Calculated properties

AgHfPO5 (C2/c)
functional: HISS
effective mass of electrons: 0.54 m0

LaZnGa2 (R-3m), in the unit cell of LaAuGa2
functional: DFT (PBEsol)
remark: without LO-TO splitting
ω_max(Γ): 185 cm-1

B2S2O9 (C2)
functional: HSE06+D3(BJ)
calculated smallest direct gap: 9.483 eV

NaGaAs (C2/m), external pressure of 3 GPa
functional: PET-MAD-S 1.6 (machine-learned potential)
remark: without LO-TO splitting
ω_max(Γ): 278 cm-1